At the r²SCAN level, intermetallic Zr3Ru2 (space group P4/mmm, No. 123) shows a spectral position of the reflectivity minimum of 400 nm and a reflectivity at the dip of 48 %. At the r2SCAN+U level, Ni4Mo4O17(O2) (space group P1, No. 1) shows an elastic stiffness constant C44 of 27.0 GPa, an elastic stiffness constant C55 of 13.8 GPa, an elastic stiffness constant C66 of 21.6 GPa, an elastic stiffness constant C14 of 0.6 GPa, an elastic stiffness constant C15 of 0.8 GPa and an elastic stiffness constant C16 of -0.7 GPa. According to r²SCAN, intermetallic YRh5In4 (space group P4/mmm, No. 123) has an average interband ε₂ between 800 and 2500 nm of 30. According to r²SCAN, intermetallic LaHfNbIr2 (space group I-4m2, No. 119) has a 5d-projected electron count per La site in the occupied bands of 2.1, a lanthanum 5d band centre (filled states only, Fermi level at zero) of -2.31 eV, a 4f-projected electron count per La site in the occupied bands of 0.2, a lanthanum 4f band centre (filled states only, Fermi level at zero) of -2.06 eV, a 5d-projected electron count per Hf site in the occupied bands of 3.0 and a hafnium 5d band centre (filled states only, Fermi level at zero) of -2.72 eV. At the r2SCAN+rVV10 shifted to the HSE06 gap level, Rb4VSe4 (space group P42/nmc) shows a calculated absorption onset relative to the band gap of 0.06 eV, a direct absorption edge (α = 10 μm⁻¹) of 3.09 eV, an α_dir(589 nm) of 0.66 per μm and an ideal PCE at 0.5 μm absorber thickness (direct transitions only) of 12.7 %. At the r²SCAN level, SrCa2PuO6 (space group R3) shows an electron effective mass along the c axis of 48 mₑ. At the r2SCAN+rVV10 level, Cs2Pb2TeS2 (space group C2/m, No. 12) shows a main component Vzz of the EFG tensor at Te of 30.6 ×10²¹ V/m², an EFG asymmetry parameter η at the Te site of 0.07, a main component Vzz of the EFG tensor at S of 4.00 ×10²¹ V/m², an EFG asymmetry parameter η at the S site of 0.49, a magnitude of the S quadrupole coupling constant of 6.71 MHz and a max. NQR freq. (S) of 3.48 MHz. At the r2SCAN+rVV10 level, the barium yttrium gallium sulfide Ba2YGaS5 (space group P-1, No. 2) shows a DOS effective mass md* of the conduction band of 0.65 mₑ, an electron effective density of states (Nc) at 300 K of 1.3e+19 cm⁻³, an energy separation to the next conduction band of 0.91 eV, an effective mass of a hole (m*h) of 0.99 mₑ, a mdh* of 1.3 mₑ and an effective valence band density of states (300 K) of 3.7e+19 cm⁻³. According to r²SCAN, Hf3Nb3Ru10B4 (space group Amm2) has an E_form of -0.67 eV per atom. At the r2SCAN+rVV10 level, C10H10Cl4N6Zn (space group Cmc2_1, No. 36) shows a splitting of the top two valence bands of 0.00 eV. According to r²SCAN, the chromium platinum antimonide CrPt5Sb (space group P4/mmm, No. 123) has a magnitude of the Cr spin magnetic moment with spin-orbit coupling of 3.24 μ_B and a total spin moment M_spin with spin–orbit coupling (SOC) of 3.33 μB per formula unit. At the r²SCAN level, RuRhIn2 (space group P4/mmm) shows a C_abs/V of a small sphere in water (400–700 nm) of 18 μm²/μm³ and a C_abs/V of a small sphere in water (700–1350 nm) of 7.0 μm²/μm³. At the r2SCAN+rVV10 level, Tl3Br2Cl (space group Immm, No. 71) shows a V/N of 34.7 Å^3/atom. At the r²SCAN level, intermetallic Y3Rh (space group Cmcm, No. 63) shows an E_form of -0.48 eV per atom. According to r2SCAN+rVV10, InAlSe2 (space group I4/mcm) has a magnitude of the Al quadrupole coupling constant of 1.33 MHz, a max. NQR freq. (Al) of 0.399 MHz, a main component Vzz of the EFG tensor at Se of -3.96 ×10²¹ V/m² and an EFG asymmetry parameter η at the Se site of 0.48. At the HSE level, C10H13ClN6O3 (space group P-1, No. 2) shows a calculated smallest direct gap of 4.24 eV and a bandgap calculated with spin–orbit coupling (SOC) of 4.18 eV. According to r²SCAN, intermetallic V3Ir2Pt (space group P4/mmm, No. 123) has a highest spin moment in any atom-centred sphere of 0.60 μ_B. According to r2SCAN+rVV10, C3H5KN2O5 (space group Pnnm, No. 58) has an O–H nearest-neighbor distance of 0.97 Å, a N–H nearest-neighbor distance of 1.01 Å, a C–O nearest-neighbor distance of 1.23 Å and a K–O nearest-neighbor distance of 2.67 Å. At the r²SCAN level, the titanium aluminum oxide Ti3AlO (space group Cmcm, No. 63) shows a mean Ti Bader volume of 12.3 Å³, a mean Al Bader volume of 21.8 Å³ and a mean O Bader volume of 9.9 Å³. At the r2SCAN+rVV10 level, Sc6Sn2BiTe3 (space group C2/m) shows an ωp of 2.98 eV, an RMS Fermi velocity of 5.85 ×10⁵ m/s, a product of resistivity and mean free path of 33.0 ×10⁻¹⁶ Ω m², a minimum unscreened plasma frequency of 2.83 eV, a highest plasma frequency ωp in any direction of 3.09 eV and a ρ × λ (best axis) of 30.5 ×10⁻¹⁶ Ω m². According to r2SCAN+rVV10, BaSrMgAsP (space group Cmc2_1, No. 36) has a main component Vzz of the EFG tensor at Ba of 11.6 ×10²¹ V/m², an EFG asymmetry parameter η at the Ba site of 0.43, a magnitude of the Ba quadrupole coupling constant of 66.0 MHz, a max. NQR freq. (Ba) of 34.0 MHz, a main component Vzz of the EFG tensor at Sr of 6.39 ×10²¹ V/m² and an EFG asymmetry parameter η at the Sr site of 0.32. At the r2SCAN+rVV10 shifted to the HSE06 gap level, the yttrium scandium iodide YScI6 (space group C2, No. 5) shows a direct absorption edge (α = 1 μm⁻¹) of 3.37 eV, a calculated absorption onset relative to the band gap of 0.23 eV, a direct absorption edge (α = 10 μm⁻¹) of 3.49 eV, an α_dir(589 nm) of 0.00 per μm and an ideal PCE at 0.5 μm absorber thickness (direct transitions only) of 1.9 %. At the r²SCAN level, the magnesium palladium arsenide MgPd5As (space group P4/mmm, No. 123) shows a bulk modulus B0 of 149 GPa. According to r²SCAN, CaLaPt8Ga2 (space group P6/mmm) has a width of the hyperbolic region of 0.00 eV and an average interband ε₂ between 800 and 2500 nm of 42. At the r2SCAN+rVV10 level, intermetallic PtAgBi2 (space group P-3m1, No. 164) shows a rigidity modulus of 23.9 GPa, an elastic modulus of 65.6 GPa, a Poisson's ratio ν of 0.37, a calculated density of 12.4 g/cm3, a bulk modulus of 85.8 GPa and a Ranganathan–Ostoja-Starzewski anisotropy index of 0.81. According to r²SCAN, NiV2Se4 (space group C2/m) has a C_abs/V of a small sphere in water (400–700 nm) of 12 μm²/μm³ and a C_abs/V of a small sphere in water (700–1350 nm) of 4.8 μm²/μm³. At the r²SCAN level, SrAuAl (space group P-6m2) shows a CIELAB lightness of 83, an a* of 3, a colour coordinate b* of 1 and a CIELAB chroma C* of 3. According to r2SCAN shifted to the HSE06 gap+SOC, intermetallic KLi2AcBi2 (space group P-3m1, No. 164) has an ordinary-ray index of refraction at a wavelength of 589 nm of 3.21 and a refractive index for 589 nm light polarised parallel to the c-axis of 3.20. According to HSE, the strontium silver iridium oxide Sr2Ag2IrO6 (space group C2/m, No. 12) has a calculated smallest direct gap of 1.39 eV. According to r²SCAN, intermetallic Sc6Ru5Au (space group Immm, No. 71) has a bandgap calculated with spin–orbit coupling (SOC) of 0.00 eV. According to r²SCAN, intermetallic Mg9Ni4In11 (space group Cmmm, No. 65) has a Ni 3d contribution to N(EF) in states per eV per Ni atom of 0.47, an In 5s contribution to N(EF) in states per eV per In atom of 0.13 and an In 5p contribution to N(EF) in states per eV per In atom of 0.32. At the r2SCAN+rVV10 level, MnGeOSe (space group P4/nmm, No. 129) shows a main component Vzz of the EFG tensor at Se of 3.01 ×10²¹ V/m² and an EFG asymmetry parameter η at the Se site of 0.41.